First-principles data

- subsurface boron occupying an interstitial position in Ru(101̄0), energetically most favourable site 2.15–4.3 Å into the slab, at 1.4 B atoms per square nanometre: r2SCAN+rVV10 on rescaled rev-vdW-DF2 geometries (remark: the same calculation in rev-vdW-DF2 missed its lab check on pure metals) E_abs(B) vs. BH₃(g) − 3/2 H₂(g) (exothermic if < 0) 0.02 eV, relative energy (on-surface boron taken as zero) 1.43 eV